r2SCAN ΔSCF run on 4H-SiC, Si_i center, 4H polytype, charge -2, on the Si site with 4 C at 1.88 to 1.89 Å, atom: C with 4 Si at 1.78 to 1.92 Å, 1.9 Å from the defect (remark: such values missed their lab check) finished: C 1s core-level shift relative to the same site in the perfect crystal = -1.51 eV, C 1s BE shift referenced to the mean over C sites in the pristine host = -1.49 eV, initial-state contribution to the C 1s core-level shift relative to the same site in the perfect crystal = -1.22 eV, core-hole screening component of the carbon 1s XPS chemical shift vs. the same crystallographic site in the defect-free crystal = -0.29 eV
harmonic transition-state theory on RPBE//rev-vdW-DF2 run on RuO2* → RuO* + O* on Ru(0001) precovered with 5.9 N/nm², 1.02 nm² surface supercell (remark: any barrier to entering the layer is left out) finished: log10 of the reactive sticking coefficient at 300 °C, neglecting site blocking by the layer = 0.0